Calculated properties

According to r²SCAN, TaTe2 on Ge(111) has an interfacial energy σ of 0.60 J m-2. According to r²SCAN, a Cd contact on InGaAs₂(110) has an interfacial energy σ of 0.47 J m-2.